Simulation summary

B$_{6}$P [R-3m, #166] (at 1.5 GPa) was studied in DFT-PBE, where its calculated lowest direct bandgap equals 2.511 eV. Within WC, 2H-SiC [P6$_{3}$mc, #186] (under uniaxial strain of -0.5% in the [0001] direction) is found to have a calculated lowest direct bandgap of 3.818 eV. As measured, unstrained SiC (cubic, F-43m) has a smallest direct gap of 6.0 eV (300 K). SiGe [Pmma, #51] was studied in B3PW91, where its calculated lowest direct bandgap equals 1.581 eV. TiSiO$_{4}$ [P-6m2, #187] (under uniaxial strain of +0.5% in the [11-20] direction) was studied in DFT (LDA), where its calculated lowest direct bandgap equals 3.984 eV. zinc-blende CuCl [F-43m] (+1% uniaxial strain along [001]) was studied in DFT-HSE06, where its calculated lowest direct bandgap equals 2.439 eV. Experiment gives unstrained CuCl (F-43m) a band gap of 3.4 eV (direct). Within GW (G0W0@PBEsol), Ge$_{5}$Si$_{3}$ [P3m1, #156] is found to have a calculated lowest direct bandgap of 0.735 eV. Within HSE06@PBE, MgSnO2 [P21/m] is found to have a calculated lowest direct bandgap of 3.170 eV. Within WC, HgZrN2 [R-3m] is found to have a calculated lowest direct bandgap of 1.335 eV. Within HSE06@PBE, Ge$_{2}$Bi$_{2}$Te$_{5}$ [Cm, #8] (-1.6% isotropic strain within the (001) plane) (remark: doubtful: the k-points may have missed a band edge, or a crossing of bands) is found to have a calculated lowest direct bandgap of 0.508 eV. Al$_{2}$PAs [R3m, #160] was studied in DFT-PBEsol, where its calculated lowest direct bandgap equals 2.123 eV. tetragonal ZrOS was studied in GW (G0W0@PBE), where its calculated lowest direct bandgap equals 1.526 eV. Ca6N2PAs [P4/mmm] was studied in DFT-PBEsol, where its calculated lowest direct bandgap equals 0.653 eV.